crystal & symmetry & system & theory & remark & result \\
\hline
La$_2$NiGa & Amm2 & in the unit cell of La$_2$PtGa & GGA-PBEsol & - & mean distance to the nearest neighbour 2.802 Å; mean distance from the Ni site to its 2 nearest neighbours 2.533 Å \\
YOs$_2$Si$_2$ & I4/mmm & - & PET-OMAD-S (machine-learned potential) & - & shear modulus (Hill average) 78.24 GPa; Young's modulus (Hill average) 201.6 GPa; Poisson's ratio (Hill average) 0.288; longitudinal speed of sound in a polycrystal 4.971 km/s; transverse speed of sound in a polycrystal 2.712 km/s; elastic Debye temperature 354.4 K \\
moncheite (PtTe$_2$) & - & uniaxial ε_[11$\bar{2}$0] = +1%, ε$_⊥$ = 0 & PBEsol+SOC & - & density of states within about 0.2 eV of the Fermi level 0.444 states/eV per atom; mean Fermi velocity 4.948 10⁵ m/s \\
Hf$_2$S$_3$Se & C2/m & - & r2SCAN+D3(BJ) & - & formation energy -1.80 eV/atom \\
Ba2RuInO6 & Fm-3m & - & r2SCAN meta-GGA & not the ground state & formation energy -2.21 eV/atom \\
half-Heusler TiIrAs & F$\bar{4}$3m & at a pressure of 4 GPa & GGA-PBEsol & - & volume 16.6 Å³/atom \\
MgSc$_2$In$_3$ & P2/m & - & PET-OMAD-S (machine-learned potential) & - & volume 21.6 Å³/atom \\
HgGaCl$_4$ & P$\bar{1}$ & - & r2SCAN+D3(BJ)+SOC & - & volume 27.0 Å³/atom \\
MnCo$_2$Sn$_3$ & Cmmm & - & PET-OMat-S (machine-learned potential) & - & volume 18.1 Å³/atom \\
Cu$_3$AlS$_4$ & I$\bar{4}$2m & uniaxial ε_[001] = +2.25%, ε$_⊥$ = 0 & HISS & - & calculated band gap 0.00 eV \\
TaNbSSe$_3$ & P3m1 & - & r2SCAN+D3(BJ) & - & volume 21.6 Å³/atom \\
Cu$_2$CdSnSSe$_3$ & Cm & - & GGA-PBEsol & - & formation energy -0.36 eV/atom \\